Calculated properties

Compound; Space group; Case; Functional; Remark; Result
amorphous-phase As2Se3; -; one Ar atom; r2SCAN+rVV10; "not checked against measurements; a learned potential made the glass"; "E(host + gas) − E(host) − E(free gas) at the most stable site (median of 5 cells) -0.06 eV; median of the minimum-energy-site solution energies of 5 cells (ZPVE included, free gas as reference, negative means bound) -0.04 eV"
amorphous gallium-zinc oxide (5:1 Ga:Zn); -; O atom (bonded to 3 Ga at 1.85 to 1.95 Å), defect-free, melt-quenched sample 5; HSE06 on r2SCAN geometries; "such values missed their lab check; a learned potential made the glass"; ¹⁷O C_Q 6.73 MHz
amorphous Si3N4 at surface coverages of 4.3 nm⁻² for NH2 and 4.3 nm⁻² for NH; -; band of the antisymmetric N-H stretch of weakly hydrogen-bonded NH2 bonded to Hf and Si (one mode per cell) at the reacting site after the step N-H* + HfCl4 → N-HfCl3* + HCl, computational cell 1.2 nm² in area; r2SCAN+rVV10; "such values missed their lab check in r2SCAN+rVV10; one small patch, and a learned potential made the glass; the product may have lower forms"; "ν̃_harm 3531 cm-1; harmonic frequency of the deuterated isotopologue (D replacing H) 2600 cm-1"
amorphous indium-zinc oxide (2:1 In:Zn); -; "O atom (bonded to 3 In and 1 Zn; 3.88 Å from the defect) at interstitial H (charge +1; as a hydroxyl; nearest metals Zn at 2.3 Å, In at 2.6 Å, In at 2.7 Å, In at 2.7 Å and In at 2.8 Å)"; DFT-r2SCAN; "such values missed their lab check; a learned potential made the glass; the structure isn't a minimum in HSE06"; "¹⁷O C_Q -2.40 MHz; η (EFG) 0.76"
WC; P-6m2; interstitial Rh; DFT-r2SCAN; -; "Bader charge on Rh -0.59 e; magnetic moment on the Rh atom 0 μ_B; relaxation volume 21.7 Å^3; minimum Rh-C distance 1.90 Å; minimum Rh-W distance 2.33 Å"
H2O* → OH* + H* on Mo(321) precovered with 2.7 CH2CHCH2/nm²; -; slab area 1.11 × 10⁻¹⁴ cm² per cell; harmonic transition-state theory on rev-vdW-DF2; "this method missed its lab check on clean surfaces' barriers; any barrier to entering the layer is left out"; log10 γ (reaction probability per gas-phase collision with the surface, no blocking by the layer, 300 °C) -0.1
Br substituting for one Si atom at a depth of 3.4 Å in Si/Ti-terminated TiSi(210); -; b shortest, a longest axis (b < c < a); r2SCAN+rVV10 on rescaled rev-vdW-DF2 geometries; the same calculation in rev-vdW-DF2 missed its lab check on pure metals; "E_f(Br_Si) vs. HBr(g) − 0.5 H2(g) and solid Si 3.10 eV; impurity segregation energy, E(this site) − E(same site type 5.0 Å deep) -0.17 eV"
zinc-doped TiO2 in the rutile phase (1 Zn replacing Ti, 1 Zn interstitial, 8-f.u. cell); -; most stable of the configurations considered, sp. gr. P1, a ≤ b (ideal rutile axes), single domain at 0 K, cell fixed at its stress-free shape and volume; DFT-PBEsol; "the same calculation in r2SCAN+rVV10 missed its lab check; functionals give different forms of the rutile cell; functionals disagree on whether it's polar; the cell is polar, so this may be a frozen ferroelectric's response; undoped rutile TiO2 comes out much too soft"; "effective dielectric constant along the c axis over a ±1 MV/cm field range 49.7; induced polarization at 1 MV/cm in the stiffer direction along the c axis 4.26 μC cm⁻²; electrostatic energy density stored under a c-axis field of 1 MV/cm in the stiffer sense 2.12 J/cm³; change in c-axis polarization on applying 1 MV/cm along c with the softer polarity 4.37 μC cm⁻²; electrostatic energy density stored under a field of 1 MV/cm applied in the softer sense of the c axis 2.18 J/cm³"
Pt/Ag(100), single adatom at a close-packed step; -; -; RPBE; "the same calculation in r2SCAN+rVV10 missed its lab check on barriers; the adatom is metastable, as it's lower once it enters or rearranges the surface"; "migration barrier on the upper terrace, by hopping 0.945 eV; step-edge diffusion barrier (hopping along the step's foot) 0.492 eV; activation energy for hopping down over the step edge, starting at the upper edge 1.199 eV; Ehrlich-Schwoebel (ES) barrier, hopping mechanism, as descent saddle minus terrace saddle 0.253 eV; Eex for descent of the step (from the upper edge) 0.310 eV; Ehrlich–Schwoebel barrier for exchange (step-descent saddle energy minus terrace saddle energy) -0.636 eV"
N on Si's site near the interface of SiO2 on the polar faces of 4H-SiC; -; 0.6 Å into the 4H-SiC from interface 2, the C face, (000-1), of 4H-SiC against SiO2, at a site bonded to 4 C; DFT-HSE06; "one site in one model; one charge is only metastable; includes a wider rearrangement of the stack; this method missed its lab check; includes rebonding"; "ε_vert(-2 → -1) − E_VBM of 4H-SiC 3.00 eV; relaxation energy after the vertical transition from charge -2 to -1 1.35 eV; configuration-coordinate difference ΔQ between the -1 and -2 charge states 3.5 amu^½ Å"
GaAl3P4; P-43m; Li on Ga's site, an ordered alloy; DFT-HSE06; -; "shortest Li–P bond length, q = +4 2.49 Å; displacement of Li from the lattice site in charge state +4 2.38 Å; shortest Li–P bond length, q = 0 2.38 Å; displacement of Li from the lattice site in charge state 0 0.02 Å; shortest Li–P bond length, q = -1 2.37 Å; displacement of Li from the lattice site in charge state -1 0.05 Å"
MgZn3Se4; P-43m; Co interstitial (Co(i)), atomically ordered alloy; DFT-HSE06; -; "shortest Co–Se bond length, q = +2 2.46 Å; shortest Co–Zn bond length, q = +1 2.61 Å"
amorphous In-Ga-Zn oxide (In:Ga:Zn = 1:3:6); -; O atom (bonded to 2 Ga and 1 Zn at 1.82 to 2.03 Å), defect-free, quenched sample 7; DFT-r2SCAN; "such values missed their lab check; a learned potential made the glass"; "¹⁷O C_Q 5.14 MHz; η (EFG) 0.50"
NbAl3; I4/mmm; N diffusing interstitially, parallel to the (001) plane, where diffusion is fastest, p(N2) = 1 bar, dilute limit, compound formation neglected; r2SCAN+rVV10 + harmonic transition-state theory on rescaled r2SCAN geometries and vibrations; not checked against measurements; "base-10 logarithm of the permeability in atoms per meter per second at 100 °C -6.6; base-10 logarithm of the permeability in atoms per meter per second at 400 °C 4.4; base-10 logarithm of the permeability in atoms per meter per second at 800 °C 9.6"
amorphous indium-gallium oxide (1:2 In:Ga); -; O atom (bonded to 2 In and 1 Ga at 1.83 to 2.16 Å), defect-free, melt-quenched sample 6; HSE06 on r2SCAN geometries; "such values missed their lab check; a learned potential made the glass"; ¹⁷O C_Q 4.30 MHz
MoP; P-6m2; Rh on the P site (Rh(P)); RPBE on r2SCAN geometries; not checked against measurements; defect formation energy of dissolved Rh, chemical potentials fixed by bulk Rh and bulk P 3.29 eV
the reaction SiBrI2* → SiI2* + Br* on Si-terminated HfSi(210) (axes b < c < a); -; -; RPBE//rev-vdW-DF2; not checked against measurements; ΔEr (each adsorbed species calculated separately) -0.47 eV
hexagonal La2O3; P-3m1; C on the La site (C(La)), net spin moment: 1 μB for charge 0, 0 μB for charge -1, metastable defect configuration for charge 0; HISS; "it has rearranged away from the named sites; one charge is never the lowest (negative U); one vibration describes it poorly; the host also self-traps holes; such values missed their lab check"; 0 K emission peak width (FWHM) for capture of a VBM hole by the -1 charge state 0.61 eV
BH3 adsorbed on Rh(111) precovered with 1.3 hfac per nm²; -; 1.57 nm² cell, hfac: hexafluoroacetylacetonate; r2SCAN+rVV10//rev-vdW-DF2; "the same calculation in rev-vdW-DF2 missed its lab check on clean surfaces; the slab's lower magnetic state isn't used"; E_ads (negative if bound) -3.05 eV
amorphous oxide with a metal composition of In:Ga:Zn = 2:1:3; -; "O atom (bonded to 3 In and 1 Ga; to 2 In and 1 Ga without the defect; 3.64 Å from the defect) at an O vacancy with one H 3.6 Å away (charge -1; as H on metal; the missing O was bonded to 1 In, 2 Ga and 1 Zn; the metals nearest to the vacant site are Ga at 1.3 Å, In at 1.7 Å, Zn at 2.7 Å, Ga at 3.1 Å and Zn at 3.3 Å)"; LAK on r2SCAN geometries; "such values missed their lab check; a learned potential made the glass; metals trap two of the electrons, and in HSE06 such forms are almost never as stable as charge +1"; ¹⁷O C_Q -2.34 MHz
first-order saddle point on the gas-phase protolysis pathway from AlH(CH3)2 + H2 to AlH2(CH3) + CH4; -; along the singlet reaction coordinate; ωB97X-D3(BJ); -; "imaginary frequency ν‡ (absolute value) 1399 cm-1; additional inter-reactant Al–H bond distance 1.66 Å; order of the additional aluminum-hydrogen bond between the two reacting species from Mayer analysis 0.30; overall charge on the first reactant's atoms by Hirshfeld (stockholder) partitioning 0.02 e"
α-Al2O3; R-3c; Cr on the Al site (Cr(Al)), charge state -1, 4 unpaired electrons, free-carrier scattering neglected, defect concentration 1 × 10²⁰ cm⁻³; r2SCAN + T-matrix and Boltzmann transport; "this method missed its lab check on dopants that give free carriers; the defect's scattering is probably a little low; leaves out scattering by the defect's spin or reorientation"; "average phonon-defect relaxation rate 1/τ at 2 THz, force-constant change only 4.5 ns⁻¹; average phonon-defect relaxation rate 1/τ at 3 THz, force-constant change only 46 ns⁻¹; average phonon-defect relaxation rate 1/τ at 4 THz, force-constant change only 190 ns⁻¹; average phonon-defect relaxation rate 1/τ at 6 THz, force-constant change only 83 ns⁻¹; average phonon-defect relaxation rate 1/τ at 8 THz, force-constant change only 92 ns⁻¹; average phonon-defect relaxation rate 1/τ at 12 THz, force-constant change only 110 ns⁻¹"
Cu substituted for Mo at the coincidence interface of tetragonal MoSi2(110) and the Ti(0001) surface; -; one impurity atom per 0.71 nm², near-coincidence match of 4:9 surface cells, in-plane rotation 0.1°, misfit accommodated by straining the titanium 2.8% and 2.5%; RPBE; "not checked against measurements; an idealized interface, with no sites tried inside the Ti"; segregation energy at the most stable site, relative to a substitutional site in bulk MoSi2 (negative = favorable segregation) -2.28 eV
O at the coincidence interface of Cu(111) with two sheets of 2H-MoS2; -; one solute atom per 1.04 nm², matched at 19:12 surface cells, rotated by 6.6°, MoS2 strained by -0.2% and -0.2%; r2SCAN+rVV10; "the same calculation in r2SCAN missed its lab check; an idealized interface, with no sites tried inside the MoS2"; "solute-induced change in the work of separation per solute atom in the Rice-Wang model, solute on the Cu side after fracture (negative = embrittling) -1.04 eV; W_sep(segregated) − W_sep(clean), solute on the Cu free surface -0.16 J m-2"